DFT results

La3In4Ge in I4/mcm, +1.5% biaxial strain in the (110) plane / PBEsol / density of states within about 0.4 eV of the Fermi level 0.616 states/eV per atom / energy relative to the unstrained cell 2.112 meV/atom / mean in-plane stress, positive in tension 0.875 GPa
InAlAsSb in P3m1 / PBE / lattice constant a 4.378 Å / lattice constant c 7.181 Å / density 4.716 g/cm³ / mean distance to the nearest neighbour 2.588 Å
tungsten oxide WO2 in No. 194 / rVV10 / calculated smallest direct gap 1.477 eV
indium gallium antimonide InGa2Sb3 in No. 21 / PET-OMat-S+D3(BJ) (machine-learned potential) / bulk modulus 46 GPa
ordered GeS0.375Se0.5Te0.125 in No. 6 / rev-vdW-DF2 / volume 23.2 Å³/atom
ordered Ge1.5Si1.5N4 in No. 174, (0001) biaxial strain, ε_∥ = +2%, ε_⊥ = 0 / PBE+D3 / calculated smallest direct gap 2.531 eV
IrPtGeSi in No. 6 / BLYP (remark: doubtful: it includes the strain energy of another functional's geometry) / energy of formation -0.40 eV/atom
ordered ZrSe0.5Te1.5 in No. 6 / r2SCAN+D3(BJ) / mean distance from the Zr site to its 8 nearest neighbours 3.106 Å